Q: What does MACE-MPA-0 (machine-learned potential) give for In3Ga2P4Sb (Cm) (+0.75% shear strain between [100] and [010])?
A: The lowest optical phonon at the zone centre (negative if imaginary) is 59.00 cm⁻¹.

Q: What does r2SCAN give for Cu2Al (Fm-3m) (on the lattice of Au2Al)?
A: The theoretical band gap is 0.00 eV.

Q: What does HSE06 give for Ti4CuInC2 (P-6m2)?
A: The density of states within about 0.2 eV of the Fermi level is 0.567 states/eV per atom.

Task: estimate the r2SCAN result for LuMn2Sb2 (P-3m1) (remark: without LO-TO splitting).
Answer: highest zone-center phonon frequency 194 cm⁻¹

Task: estimate the MACE-MPA-0 (machine-learned potential) result for La2Rh3Ge (R-3m).
Answer: lowest optical phonon at the zone centre (negative if imaginary) 61.97 cm⁻¹

Task: estimate the B3LYP result for B2NP (P-4m2) (+2% biaxial strain in the (001) plane, other dimensions held).
Answer: theoretical band gap 2.21 eV

Q: What does optB88-vdW give for GeSi7C8 (P-4m2) (remark: doubtful: it includes the strain energy of another functional's geometry)?
A: The formation energy is -0.20 eV per atom.

Task: estimate the mBEEF result for LiRu2Si (Fm-3m).
Answer: volume 11.7 Å³ per atom

Task: estimate the LDA result for Sc2HfIn3 (P4/mmm).
Answer: density of states within about 0.4 eV of the Fermi level 0.866 states/eV per atom

Q: What does PBEsol give for Y4Ga3Si (Cm) (remark: doubtful: it relaxed to a cell whose proportions differ from the given one's by over 8%)?
A: The density of states within about 0.4 eV of the Fermi level is 0.730 states/eV per atom, the shear modulus (Hill average) is 53.53 GPa, the Young's modulus (Hill average) is 130.9 GPa, the highest zone-centre vibration of the computed cell is 292.6 cm⁻¹, the energy of mixing from YGa and YSi in the Cmcm structure is -10.96 meV/atom and the Poisson's ratio (Hill average) is 0.223.

Task: estimate the optB88-vdW result for YNi4Ga (Cmmm) (on the lattice of YNi4Si).
Answer: density of states within about 0.2 eV of the Fermi level 0.497 states/eV per atom

Task: estimate the HSE06 result for Sn3Si2 (Imm2) (+0.5% uniaxial strain along [010]).
Answer: volume 28.6 Å³ per atom

Task: estimate the PBEsol result for InGeSb (Cm).
Answer: lowest optical phonon at the zone centre (negative if imaginary) 54.06 cm⁻¹

In the lab, HfO2 (phase not stated) shows a refractive index of 2.08 (at 600 nm, 298 K).
Q: What does HSE06+BSE give for HfO2 (Pca21)?
A: The binding energy of the lowest direct exciton is 0.575 eV, the energy of the lowest bright exciton is 5.727 eV and the refractive index at 589 nm with excitons is 2.252.

Experiment gives unstrained CdS (wurtzite, P63mc) a band gap of 2.41 eV (300 K).
Q: What does HSE06 give for wurtzite CdS (-2.25% uniaxial strain along [1-100], other dimensions held)?
A: The theoretical band gap is 2.18 eV.

Q: What does HLE16 give for Y3Se2SF3 (R32)?
A: The mean electron effective mass is 0.48 electron masses.

Q: What does r2SCAN give for RbLuRuH6 (F-43m) (remark: doubtful)?
A: The hole mass (harmonic mean over directions) is 4.418 m_e.

Task: estimate the r2SCAN+D3(BJ)-ATM result for CsAlSe2 (C2/c).
Answer: mean electron effective mass 0.29 electron masses

Task: estimate the LDA result for YInSTe (R3m).
Answer: elastic constant C13 30.84 GPa, elastic constant C33 48.03 GPa, elastic constant C44 20.49 GPa, Poisson's ratio (Hill average) 0.303, longitudinal speed of sound in a polycrystal 3.423 km/s and transverse speed of sound in a polycrystal 1.821 km/s

Task: estimate the PBEsol result for CdZn3Te2Se2 (Pmm2) (remark: doubtful).
Answer: static dielectric constant 11.6

Q: What does LDA give for SnPb2CGe2 (I-4m2)?
A: The density of states within about 0.2 eV of the Fermi level is 0.294 states/eV per atom.

Q: What does r2SCAN give for SnGeSi4 (P3m1)?
A: The mean electron effective mass is 0.28 electron masses.

Q: What does PBEsol give for PdZn (P2_13)?
A: The density of states within about 0.2 eV of the Fermi level is 0.396 states/eV per atom.

Task: estimate the HSE06 result for KLaGe2O6 (Imm2).
Answer: formation energy -2.12 eV per atom